Computed values

trigonal Cu2TeF6 [P-31m, no. 162] / r²SCAN / mean electron mass 0.56 electron masses
1T-HfS2 [P-3m1, no. 164], 1 GPa / HSE06+D3(BJ) / volume 21 Å³ per atom
orthorhombic HfNb3C4 [Cmmm, no. 65] / HSE / elastic Debye temperature 731.2 K
orthorhombic Li2HfO3 [Cmmm, no. 65] / r²SCAN (remark: doubtful: two programs disagree under PBEsol) / energy of formation -3.0 eV per atom [experimental value: Li2HfO3 (monoclinic, C2/c): formation enthalpy = -1774 kJ/mol, or -3.0644 eV/atom (298 K)]
tetragonal HfTa2W3C6 [P4mm, no. 99], fixed HfTa2Nb3C6 cell / r²SCAN / mean distance to the nearest neighbour 2.220 Å / mean distance from the W site to its 6 nearest neighbours 2.245 Å
In2AlPSb2 [I-4m2] / r²SCAN / hole mass (harmonic mean over directions) 0.122 m_e
L10 VPt, under biaxial strain of +1.5% in the (100) plane / GGA-PBEsol (remark: without LO-TO splitting) / top optical phonon 210 cm⁻¹
monoclinic Hf2AlGe2 [C2/m, no. 12] / vdW-DF-cx / density of states within about 0.4 eV of the Fermi level 0.393 states/eV per atom